| Crystal | Symmetry | System | Method | Remark | Result |
|---|---|---|---|---|---|
| ordered AlSb₀.₇₅As₀.₂₅ | P4̄3m, No. 215 | Si-on-As substitution (Si_As), an ordered alloy | r2SCAN+rVV10 | - | Bader charge of the Si atom (defect charge -1) -2.29 e |
| OH-terminated α-cristobalite SiO₂(101) with 4.9 single Si-OH groups per nm² | - | gain peak (mostly the O-H stretch of hydrogen-bonded OH bonded to Si; the lower in wavenumber of 2 such) in the infrared difference spectrum (after less before, reacting groups only, field normal to the surface, 20 cm-1 line width) of the step Al-O-H* + Hf(NMe2)4 → Al-O-Hf(NMe2)3* + HNMe2 (earlier: AlMe3 monomer binds at O-H and loses Me as CH4, then H2O replaces the grafted group's Me with OH, releasing CH4 (twice)), 1.6 nm² cell | r2SCAN+rVV10 | such values missed their lab check in r2SCAN+rVV10; the product may have lower forms | harmonic wavenumber 2020 cm-1 |
| Si(110) surface with each topmost Si atom bonded to one H atom | - | etch step (*Si)(*SiH)2Si(CH3) + H2O(g) → (*Si)(*SiH)Si(CH3)(OH) + *SiH2 (H2O breaking the Si-Si chain bond), 1.25 nm² cell | RPBE//r2SCAN+rVV10 | r2SCAN+rVV10 missed its lab check on barriers | activation barrier (from the adsorbed state) 2.67 eV; transition-state energy (relative to the separated reactants) 2.70 eV; reverse barrier 1.33 eV |
| bare Ru(0001) | - | band of the symmetric Ru-F stretch of F bonded to three Ru (one mode per cell) at the reacting site before the step F* + SiF3* → SiF4 (earlier: SiF4 dissociates at its bond to F), 1.0 nm² cell | rev-vdW-DF2 | such values missed their lab check in r2SCAN+rVV10 | harmonic wavenumber 373 cm-1 |
| N on O's site near the interface of amorphous HfO2 on amorphous InGa3Zn2O8 | - | 1.1 Å into the amorphous HfO2 from interface 1, at a site bonded to 3 Hf | HSE06 | one site in one model | net spin moment (charge state +1) 0.00 μB; length of the N atom's shortest bond, to O (charge state +1) 1.524 Å; intrinsic atomic orbital (IAO) charge of the N atom (charge state +1) -0.69 e |
| TiN(001)/a-ZrO₂/TiN(001) stack with 5.2 extra O atoms per nm² | - | O atom (bonded to 1 Ti at 1.87 Å and 2 Zr at 2.12 to 2.22 Å; 2.8 Å from the defect's centre; 1.9 Å into the amorphous ZrO2 from the electrode's outer plane) at F on O's site (1.9 Å into the amorphous ZrO2 from the electrode's outer plane) in a stack | r2SCAN ΔSCF | atoms' shifts narrowly missed their lab check; one small model of the interface; the shift's zero is unsure by a few tenths of an eV | core-level O 1s binding-energy shift (relative to the mean line 3 to 5.5 Å from the metal in the amorphous ZrO2 without the defect) 0.04 eV |
| V_C close to the interface between nitrided SiO₂ and the polar faces of 4H-SiC | - | 1.3 Å into the 4H-SiC from interface 1, the Si face, (0001), of 4H-SiC against nitrided SiO2, at a site bonded to 4 Si | HSE06 | one site in one model; the defect moves or rebonds away from this site; this method missed its lab check | transition level above valence band of 4H-SiC (+2/+1) 1.61 eV; transition level below conduction band of 4H-SiC (+2/+1) 1.52 eV; transition level above valence band of amorphous SiO2 (+2/+1) 4.16 eV; transition level below conduction band of amorphous SiO2 (+2/+1) 3.31 eV; transition level above valence band of 4H-SiC (+1/0) 1.90 eV; transition level below conduction band of 4H-SiC (+1/0) 1.24 eV |
| slab model of the antipolar orthorhombic Pbca Hf₀.₅Zr₀.₅O₂ (010) surface (free-standing, 4 cation layers) | - | indexed on a 10.0 × 5.2 × 5.1 Å cell, Hf and Zr in alternate planes, bare | PBEsol on r2SCAN+rVV10 geometries | not checked against measurements; it may have no barrier to the lower form; only metastable | surface energy (mean of both faces) 1.65 J/m²; energy relative to the bulk monoclinic (P21/c) phase 694.3 meV per cation; magnitude of the difference between its faces' vacuum levels 0.00 eV |
| β-Si₃N₄(0001) surface with 6.0 NH₂/nm² and 6.0 NH/nm² | - | reaction N-H* + TiF4 → N-TiF3* + HF (first ligand exchange), 1.50 nm² cell | HSE06-D3(BJ)//r2SCAN+rVV10 with a ωB97M-V cluster correction | not checked against measurements | adsorption energy before reaction (negative if bound) -1.25 eV; reaction energy (from the separated reactants to the separated products) 0.29 eV; reaction energy (from the separated reactants to the adsorbed products, before desorption) 0.19 eV; desorption energy of the gaseous product 0.10 eV |
| ordered Mg₀.₂₅Zn₀.₇₅Se | P4̄3m, No. 215 | Ge-on-Mg substitution (Ge_Mg), an ordered alloy, with the pure elements as reservoirs | rev-vdW-DF2 with HSE06 band edges | not checked against measurements | formation energy with Fermi level in mid gap 2.91 eV; most stable charge with Fermi level in mid gap 1 e |
| Mo | Im3̄m, No. 229 | cleavage through a sheet of Mg on Mo sites in the (100) plane, 2.52 Mg per nm² or 1 per 4 primitive cells of the plane, neutral cell, cut between atomic planes 1.58 Å apart, with Mg on the relaxed surface after cleaving | r2SCAN | r2SCAN probably overstates the clean faces' magnetism | work function (of the face with Mg) 3.67 eV |
| magnesium oxide (MgO) | - | H in an interstitial position adjacent to a Ti-on-Mg substitution (Hᵢ–Ti_Mg), charge 0, spin 1/2, about Cs symmetry, nucleus: Ti with 1 H at 1.62 Å and 6 O at 2.15 to 2.18 Å, part of the defect and with the most spin | PBEsol on HSE06 geometries | transition-metal guests' couplings missed their lab check; the orbital term is left out, and may be large | axial ⁴⁷Ti hyperfine coupling b (A∥ = a + 2b) 14.8 MHz |